Calculated properties

HfTa2C2 [Immm, No. 71] | DFT (PBEsol) | atomic volume 13.5 Å³ per atom